## In5BAs6 (Pm), +2% biaxial strain parallel to (001), zero out-of-plane strain
GGA-PBEsol results
reflectance at 589 nm: 40.48 %
refractive index at 589 nm: 3.893
extinction coefficient at 589 nm: 1.491
refractive index at 193 nm: 0.960
extinction coefficient at 193 nm: 2.291

## Ga2Al4As3Bi3 (P3m1)
LDA results
reflectance at 589 nm: 42.09 %
refractive index at 589 nm: 4.282
extinction coefficient at 589 nm: 1.296
refractive index at 193 nm: 0.860
extinction coefficient at 193 nm: 2.304